With r2SCAN+rVV10//rev-vdW-DF2, we obtain for the elementary step RhCl(CO)2* + Al* → Rh(CO)2* + AlCl* on Rh(111) (remark: this method puts whole depositions too far uphill; the slab's lower magnetic state isn't used) a reaction energy with each species adsorbed separately of -0.79 eV. With r2SCAN+rVV10, we obtain for the etch step (*O)3Si(OH) + HF(g) + H2O(g) → (*O)2SiF(OH) + *OH + H2O(g) (HF breaking the Si-O back bond, with H2O as the proton's relay) on amorphous SiO2 surface with 4.1 OH nm⁻² (at a site where one Si atom starts bonded to O at 1.59, O at 1.61, O at 1.64, O at 1.65 Å, 1.45 nm² cell) (remark: one patch of a glass that a learned potential made; one site of one small amorphous model; the surface is metastable, as it has a lower form) a zero-point energy correction to the activation barrier, relative to the adsorbed state of 0.00 eV, a ΔZPE‡ (separated reactants → TS) of 0.18 eV, a zero-point correction to the joint adsorption energy of both molecules before they react of 0.18 eV and a ΔE_ZPE for the reaction, from isolated reactants to isolated products of 0.07 eV. Calculations on a Zn atom (bonded to 4 O; 3.96 Å from the defect) at an O vacancy (charge 0; the missing O was bonded to 2 In and 1 Zn; nearest metals In at 1.7 Å, Zn at 2.0 Å, In at 2.2 Å, In at 3.1 Å and Zn at 3.8 Å) in In-Zn-O in the amorphous phase (In:Zn at. ratio 1:1) with HSE06 on r2SCAN geometries (remark: such values missed their lab check; a learned potential made the glass) yield a nuclear quadrupole coupling constant C_Q of ⁶⁷Zn of -14.2 MHz. Calculations on gaseous CFClBrI (name: bromochlorofluoroiodomethane) with binary-encounter-Bethe (BEB) theory on Hartree-Fock orbitals with an ωB97M-V threshold (remark: not checked against measurements) yield a maximum of the total ionization cross section σ_ion(E) for electron collisions of 13.8 Å² and a peak position of the electron-impact ionization cross section of 69 eV. Calculations on Co migration by the vacancy mechanism in Nb2N (P-31m) (on Nb's site, paired with a vacancy of Nb) with PBEsol on r2SCAN geometries yield a μ(Co) in the lowest-energy state of 0.57 Bohr magnetons. Calculations on an O atom (bonded to 4 In; 3.34 Å from the defect) at an O vacancy (charge +2; the missing O was bonded to 3 In and 1 Zn; nearest metals Zn at 2.1 Å, In at 2.4 Å, In at 2.7 Å, In at 2.8 Å and Ga at 3.2 Å) in non-crystalline In–Ga–Zn oxide with [In]:[Ga]:[Zn] = 4:1:1 with DFT (r2SCAN) (remark: not checked against measurements; a learned potential made the glass; includes a lasting rearrangement of the glass; without the cell's charged background, about 0.2 eV higher per unit of positive charge; with the core hole its sign may differ) yield an O 1s binding energy shift without final-state effects, relative to the O average in the defect-free film of 0.21 eV and an initial-state contribution to the O 1s binding energy shift, referenced to the same atom with no defect present of 0.08 eV. Calculations on CH3CH2CH3/CoSi(100) with mixed Co/Si termination with rev-vdW-DF2 yield a change in zero-point vibrational energy (ZPVE) upon adsorption of -0.02 eV, a q_Bader(ads) of 0.01 e, a work function change upon adsorption at one adsorbate per 1.17 nm² of -0.33 eV and a largest harmonic frequency of the adsorbed species of 3004 1/cm. Calculations on an O atom (bonded to 3 Ga; 3.84 Å from the defect) at interstitial H (charge -1; as a hydroxyl; nearest metals Ga at 2.3 Å, In at 2.4 Å, Ga at 2.6 Å, Zn at 2.6 Å and In at 2.6 Å) in non-crystalline In–Ga–Zn oxide with [In]:[Ga]:[Zn] = 1:2:1 with DFT (r2SCAN) (remark: such values missed their lab check; a learned potential made the glass; metals trap two of the electrons, and in HSE06 such forms are almost never as stable as charge +1; includes a lasting rearrangement of the glass) yield a ¹⁷O QCC (C_Q) of 4.29 MHz and a ηQ of 0.47. Calculations on gaseous MoOS (name: oxosulfidomolybdenum) with ωB97X-D3(BJ) yield a zero-point energy of 0.115 eV. Calculations on a vacancy on O's site in beta-Ga2O3 (C2/m) (threefold (two octahedral Ga neighbors) O site, neutral, 1e20 defects/cm³, axes b < c < a) with PBEsol (partly with r2SCAN force constants) + T-matrix and Boltzmann transport (remark: the same calculation in r2SCAN missed its lab check; a lower structure may have been missed; this charge state may not be the stable one) yield a lattice thermal conductivity along the a axis at 300 K of 10.2 W/m·K, a phonon thermal conductivity in the b direction at 300 K of 16.7 W/m·K and a κ_lat normal to the ab plane at 300 K of 13.6 W/m·K. With rev-vdW-DF2, we obtain for the reaction cyclo[CH(O)CHCHCHCHCH]* + O* → cyclo[CCHCH(O)CHCHCH]* + OH* on Mo(321) (remark: this method missed its lab check) an Ea relative to separately adsorbed reactants of 1.50 eV. Calculations on Sn-O scission by H3PO4(aq) in Sn(CH3)(OH)2-OSn(OH)2CH3 (Sn-oxo resist cluster model) (3 further explicit waters, etchant at 1 mol/L, a path on which the metal first binds the new group) with LC-ωPBE-D3(BJ)/SMD//B3LYP-D4 (remark: this method missed its lab check; no saddle was found, so a constrained structure stands in for it; includes the metal's uptake of water; the metal may hold too few waters; forms with a further bridge, which can be much lower, were left out) yield a free energy of the Sn–O bond-forming transition state TS1 relative to the isolated reactants at 25 °C of -17.6 kJ mol⁻¹ and a Gibbs energy ΔG of the Sn–O bond-breaking transition state TS3 at 25 °C referenced to infinitely separated reactants of -28.1 kJ mol⁻¹. Calculations on IrH(PF3) adsorbed on the Ir(111) surface with optB88-vdW//rev-vdW-DF2 (remark: the same calculation in rev-vdW-DF2 missed its lab check; some starts fell apart, so it may be short-lived) yield a formation energy relative to Ir(s), HF(g), PH3(g) and H2(g) of -2.33 eV. Calculations on carbon at an interstitial site adjacent to carbon at an interstitial site in silicon (Si) (charge -1, spin 1/2, about Cs symmetry, nucleus: Si with 1 C at 1.79 Å and 3 Si at 2.33 to 2.38 Å, 1.79 Å from the atom with the most spin) with DD-PBE0 on HSE06 geometries yield a site spin magnetisation (Voronoi-cell integration) of 0.019 electrons. Calculations on gas-phase silyl group transfer between SiH2Cl2 and Si2Cl6 producing SiH2ClSiCl3 and SiCl4 with CCSD(T)//ωB97X-D3(BJ) (remark: not checked against measurements) yield a H(TS) − H(separated reactants) at 298 K on the singlet (S = 0) surface of 278.8 kJ mol⁻¹. Calculations on the reaction tmm* → CH2C(CH)CH2* + H* on Ru(10-11) (tmm: trimethylenemethane) with RPBE//rev-vdW-DF2 yield a forward barrier Ea,fwd, referenced to the adsorbed reactant of 0.48 eV.